{"compound": "α-quartz SiO2", "space_group": "P3221", "system": "Al on Si's site next to N on O's site, in its lowest form at each charge", "method": "DD-r²SCAN", "remark": "the pair may not be bound; the supercell may bias an open shell's anisotropy; not checked against measurements", "linear strain dependence of the formation energy under in-plane biaxial tension on (001), defect charge -1, Fermi level pinned at the valence band edge [meV/%]": -62, "strain sensitivity of the defect formation energy under [100] uniaxial tensile stress, signed minimum over orientations (q = -1, Fermi level at VBM) [meV/%]": -44, "max. dE_f/dε over orientations (uniaxial stress ∥ [100], tensile ε > 0, q = -1, EF = E_VBM) [meV/%]": -8}
{"compound": "monoclinic HfO2", "space_group": "P21/c", "system": "Nb on Hf's site next to Si on Hf's site, in its lowest form at each charge", "method": "r2SCAN meta-GGA", "remark": "the supercell may bias an open shell's anisotropy; not checked against measurements", "linear strain dependence of the formation energy under in-plane biaxial tension on (001), defect charge -1, Fermi level pinned at the valence band edge [meV/%]": 214, "slope of defect formation energy vs. tensile strain, uniaxial stress along [100], charge -1, Fermi level at the valence band edge [meV/%]": -14}
{"compound": "HfZrO4", "space_group": "Pc", "system": "Y on Zr's site next to a vacancy of O, an ordered alloy, in its lowest form at each charge", "method": "r2SCAN meta-GGA", "remark": "the supercell may bias an open shell's anisotropy; not checked against measurements", "linear strain dependence of the formation energy under in-plane biaxial tension on (001), defect charge +2, Fermi level pinned at the valence band edge [meV/%]": -45, "slope of defect formation energy vs. tensile strain, uniaxial stress along [100], charge +2, Fermi level at the valence band edge [meV/%]": -2}
{"compound": "corundum (alumina)", "system": "(Hf_Al + Zr_Al) complex, lowest-energy configuration for each charge state", "method": "DD-r²SCAN", "remark": "the supercell may bias an open shell's anisotropy; not checked against measurements", "linear strain dependence of the formation energy under in-plane biaxial tension on (001), defect charge +1, Fermi level pinned at the valence band edge [meV/%]": -618, "slope of defect formation energy vs. tensile strain, uniaxial stress along [100], charge +1, Fermi level at the valence band edge [meV/%]": -218}
{"compound": "monoclinic gallium oxide", "system": "(Hf_Ga + V_Ga) complex, lowest-energy configuration for each charge state", "method": "HSE06 hybrid DFT", "remark": "the supercell may bias an open shell's anisotropy; not checked against measurements", "dE_f/dε for biaxial strain in the (001) plane, tension positive, q = 0 [meV/%]": -13, "strain derivative of the defect formation energy under uniaxial tension along [100], charge state 0 [meV/%]": -23}